First-principles data

crystal	symmetry	system	method	remark	result
atomic H adsorbed on α-cristobalite SiO2(101) with 4.9 Cl per nm²	-	coverage 0.61 per nm²	RPBE-D3//r2SCAN+rVV10	not checked against measurements	adsorption energy (negative if bound) -0.03 eV; adsorption energy (against half a free H2 molecule) 2.25 eV
InGaZnO4 quenched into the amorphous state at 270 K ps⁻¹	-	O atom (bonded to 1 In, 1 Ga and 1 Zn; 3.97 Å from the defect) at interstitial H (charge -1; as a hydroxyl; nearest metals Zn at 2.6 Å, In at 2.7 Å, In at 2.7 Å, In at 2.7 Å and In at 2.9 Å)	r2SCAN meta-GGA	not checked against measurements; a learned potential made the glass; it may ionize in a larger cell; metals trap two of the electrons, and in HSE06 such forms are almost never as stable as charge +1; without the cell's charged background, about 0.2 eV higher per unit of positive charge; with the core hole its sign may differ	initial-state O 1s binding-energy shift (relative to its element's mean in the defect-free film) -0.04 eV; initial-state O 1s binding-energy shift (relative to the same atom without the defect) 0.28 eV
the reaction C2H2* → 2 CH* on Al-terminated Al3Ta(110)	-	-	RPBE//rev-vdW-DF2	-	activation barrier from the adsorbed reactant 0.97 eV; energy of the transition state relative to the gas-phase reactant -0.20 eV
a free-standing (001) film of 6 cation layers cut from monoclinic (P21/c) HfO2	-	at -1.5% biaxial strain, bare	one-shot HSE06 on r2SCAN+rVV10 orbitals and geometries	this method missed its lab check; the k-mesh can miss a band edge	ionisation energy (from the bulk band edge, mean of both faces) 8.65 eV
Si(111) terminated with one Cl per outermost Si atom	-	etch step (*Si)SiCl3 + HCl(g) → *SiH + SiCl4(g) (HCl breaking the last Si-Si back bond; once the site has reacted with 2 HCl), 1.15 nm² cell	r2SCAN+rVV10	includes the strain of a crowded layer	zero-point correction to the adsorption energy before reaction 0.02 eV; zero-point correction to the reaction energy (from the separated reactants to the separated products) 0.05 eV
bare (0001)-oriented ruthenium surface	-	C atom (in C2H6N; bonded to 3 H and N; one of 2 alike) of the adsorbed product of the step SiMe3* → SiMe2* + Me* (earlier: SiMe3(NMe2) dissociates at its bond to NMe2), coverage 0.99 per nm²	PBEsol ΔSCF on r2SCAN+rVV10 geometries	its lab check passed, but had no case like this; the product may have lower forms	core-level C 1s binding energy (from the Fermi level, calibrated to one measured line) 285.20 eV
bare Cu(111)	-	reaction EtI → I* + C2H5* (EtI = iodoethane), 0.88 nm² cell	optB88-vdW//r2SCAN+rVV10	r2SCAN+rVV10 missed its lab check on barriers	activation barrier (from the adsorbed state) 0.33 eV; transition-state energy (relative to the separated reactants) -0.37 eV
β-silicon nitride	P63/m	interstitial aluminum atom (Al(i)), charge +3, no free-carrier scattering, 1e20 defects/cm³, averaged over directions	HSE06 (partly with r2SCAN force constants) + T-matrix and Boltzmann transport	the same calculation in r2SCAN missed its lab check on dopants that give free carriers; the defect's scattering is probably a little low; this method makes the pure crystal's conductivity far too high	lattice thermal conductivity at 300 K (free paths limited by boundaries to 20 nm) 20.2 W/(m K); lattice thermal conductivity at 300 K (free paths limited by boundaries to 100 nm) 42.7 W/(m K); lattice thermal conductivity at 300 K (free paths limited by boundaries to 1000 nm) 76.1 W/(m K)